DSH predicts that GaAlBP3 (P3m1, No. 156) (+1.5% isotropic strain within the (0001) plane) has a computed band gap Eg of 1.75 eV.
hybrid DFT (HSE06) gives Cs3KAu2AsP (Pm, No. 6) a computed band gap Eg of 1.45 eV.
hybrid DFT (HSE06) gives Y3ScC2S2 (P3m1, No. 156) a computed band gap Eg of 0.62 eV.
PBEsol0 gives Hf2Sn2Se3S5 (Cm) a computed band gap Eg of 2.16 eV.
HSE12s gives ZrTiGe (I4/mmm, No. 139) a computed band gap Eg of 0.00 eV.
HSE06+D3(BJ) predicts that InSbSeTe2 (C2/m, No. 12) (remark: doubtful: the gap is so narrow that the bands may be crossed or inverted) has a computed band gap Eg of 0.14 eV.
PBEsol+DMFT predicts that Rb2RuClBr5 (I4mm, No. 107) has a computed band gap Eg of 0.37 eV.
hybrid DFT (HSE06) predicts that LuSbO2 (C2/m, No. 12) has a computed band gap Eg of 0.00 eV.
PBE0@PBE gives CdZn2S3 (P3m1, No. 156) (+2.4% isotropic strain within the (11-20) plane) a computed band gap Eg of 3.03 eV.
hybrid DFT (HSE06) gives Ba3BeN2O (P4/mmm) a computed band gap Eg of 1.47 eV.
DD-r2SCANH predicts that NaScSTe (Cc, No. 9) has a computed band gap Eg of 2.79 eV.
DD-RSH-CAM gives CaZrGeO5 (C2/c, No. 15) (-1.6% isotropic strain within the (001) plane) a computed band gap Eg of 7.57 eV.